m-Hf₀.₅Zr₀.₅O₂ (010) slab in vacuum (P21/c, 5 cation layers), Hf and Zr in alternate planes, bare | r²SCAN+rVV10 (remark: not checked against measurements; it may have no barrier to the lower form; only metastable) | surface stress along the cell's 5.11 Å edge (positive if tensile): 1.21 N/m | surface stress perpendicular to the cell's 5.11 Å edge (positive if tensile): 2.80 N/m | magnitude of the shear surface stress along the cell's 5.11 Å edge: 0.27 N/m